Within r2SCAN, S at the Σ5 (310)[001] symmetric tilt grain boundary in fcc Ir (one solute atom per 0.94 nm²) (remark: this method missed its lab check) is found to have an impurity segregation energy from substitutional solution in bulk iridium, energetically most favourable site (negative if bound) of -2.06 eV.